Computed values

Q: What does PBEsol give for interstitial O at the asymmetric 48.9° Σ51 (1 -4 0)/(-10 -2 7) grain boundary in bcc Mo (site no. 89 of 121 in order of increasing energy from a machine-learning potential, 0.81 solutes per nm²) (remark: not checked against measurements)?
A: The segregation energy relative to the most stable bulk Mo site (negative = bound) is -0.80 eV.